{"compound": "Sr2Ca2SiGe3N4", "space_group": "Pm", "method": "PET-OMat-S (machine-learned potential)", "remark": "doubtful: the cell and its end members may not have kept one structure", "alloy formation enthalpy from the P21/m parent compounds SrCaGe2N2 and SrCaSi2N2 [meV/atom]": 9.001}
{"compound": "cubic perovskite RbUO3", "system": "cesium at the rubidium position, sublattice concentration 1/8", "method": "DFT-HSE06", "remark": "doubtful", "calculated largest energy gap near the Fermi level [eV]": 3.400}
{"compound": "LiCO2", "space_group": "P2_1/c", "method": "DD-PBE0", "calculated largest energy gap near the Fermi level [eV]": 8.301, "calculated energy gap between occupied and unoccupied states [eV]": 8.301}
{"compound": "Ti4CoGe3", "space_group": "I4/mcm", "method": "DFT-PBEsol", "c33 [GPa]": 297.9, "c44 [GPa]": 26.90, "Poisson's ratio (Hill)": 0.330, "isotropic aggregate VP [km/s]": 5.942, "polycrystalline transverse sound velocity [km/s]": 2.994, "Debye temperature from elastic wave velocities [K]": 409.5}
{"compound": "Rb5AgO2Te", "space_group": "P4/mmm", "system": "neutral Ag vacancy, 36-atom cell", "method": "DD-PBE0", "total magnetic moment per cell [μ_B]": 1}
{"compound": "Ti2ZnSb3", "space_group": "P-4m2", "system": "neutral missing antimony atom (5-fold site), supercell size: 24 atoms", "method": "DFT-PBEsol", "electronic DOS in a window of about ±0.4 eV centered on the Fermi energy [states/eV per atom]": 0.736}
{"compound": "Zn6S3Se2Te", "space_group": "Cm", "system": "Sb substituting for S (site 2 of 3), 1 in 9", "method": "DFT-r2SCAN", "length of lattice vector a [Å]": 14.86, "lattice parameter b [Å]": 3.997, "unit cell dimension c [Å]": 9.450, "avg. dopant–NN distance (4 neighbors) [Å]": 2.596, "lattice volume change on a per-atom basis [%]": 2.101}
{"compound": "Co2Pt", "space_group": "C2/m", "system": "(100) surface, 7.7 Å film", "method": "DFT-HSE06", "calculated band gap Eg [eV]": 0.00}
{"compound": "Sc3Pd2Cu", "space_group": "P4/mmm", "system": "(110) surface, 6.9 Å film", "method": "DFT-r2SCAN", "average nearest-neighbor distance [Å]": 2.741, "slab thickness between the outermost nuclei [Å]": 4.717, "smallest interatomic separation [Å]": 2.641}
{"compound": "Sc3Au2CuZn3", "space_group": "P31m", "system": "neutral scandium-on-gold antisite, supercell size: 27 atoms", "method": "DFT-HSE06", "electronic DOS in a window of about ±0.4 eV centered on the Fermi energy [states/eV per atom]": 0.516}
{"compound": "ZrPdAg", "space_group": "P6_3/mmc", "system": "neutral zirconium-on-palladium antisite, 36-site supercell, all Δμ = 0 relative to the elemental phases", "method": "PET-OMat-S (machine-learned potential)", "remark": "doubtful: the cell's symmetry or starting geometry may have kept it from a lower structure", "energy of formation [eV]": 2.04}
{"compound": "C15 LaFe2", "space_group": "Fd-3m", "system": "neutral Fe vacancy, 24-atom cell", "method": "DFT-HSE06", "electronic DOS in a window of about ±0.4 eV centered on the Fermi energy [states/eV per atom]": 0.627, "spin polarization near EF [%]": -26.15, "total magnetic moment per cell [μ_B]": 37.59, "maximum local spin moment [μ_B]": 3.093}